Task: estimate the HSE06 result for the (11-20) surface of layered LiRhO2 (R-3m) (7.6 Å film).
Answer: ionization potential 4.83 eV

Q: What does HSE12s+SOC give for CaAl2Si2-type Mg$_{2}$BaAs$_{2}$ (11$\bar{2}$0) (P$\bar{3}$m1, #164) (6.7 Å thick film)?
A: The ionization potential is 4.13 eV.

Q: What does PBEsol give for the (010) surface of Sc2PtSn (P21/m) (4.4 Å film)?
A: The ionization potential is 3.51 eV.

Q: What does MS0 give for SnS$_{2}$ (110) (I$\bar{4}$2d, #122) (6.1 Å thick film)?
A: The ionization potential is 6.81 eV.
Measurements on SnS2 (P-3m1) find an ionisation energy of 6.44 eV (single crystal, 300 K, slight surface contamination, possible band bending, XPS).

Task: estimate the PBE0@PBE result for a two-dimensional crystal of ordered AgBr$_{0.5}$I$_{0.5}$ (P6$_{3}$mc, #186) (thickness 1 layer) (remark: doubtful).
Answer: ionization potential 7.18 eV

Task: estimate the PBEsol result for the (100) surface of AgInSe2 (Pna21) (11.0 Å film).
Answer: ionization potential 5.57 eV

Q: What does HISS give for ordered Sc$_{0.5}$In$_{0.5}$N (010) (Pmma, #51) (8.1 Å thick film)?
A: The ionization potential is 4.31 eV.

Task: estimate the HSEsol result for MgLiCsS$_{2}$ (100) (I$\bar{4}$m2, #119) (8.3 Å thick film).
Answer: ionization potential 5.70 eV

Q: What does mBEEF give for a two-dimensional crystal of InAgP$_{2}$Se$_{6}$ (P$\bar{3}$1c, #163) (thickness 1 layer)?
A: The ionization potential is 5.88 eV.

Q: What does r²SCAN give for In$_{2}$SrP$_{2}$ (11$\bar{2}$0) (R$\bar{3}$m, #166) (6.1 Å thick film)?
A: The ionization potential is 3.71 eV.

Q: What does HSE06 give for rhombohedral NiLaO$_{3}$ (11$\bar{2}$0) (5.4 Å thick film)?
A: The ionization potential is 6.71 eV.

Q: What does r²SCAN give for a two-dimensional crystal of Pt$_{3}$VS$_{2}$Se$_{6}$?
A: The ionization potential is 5.50 eV.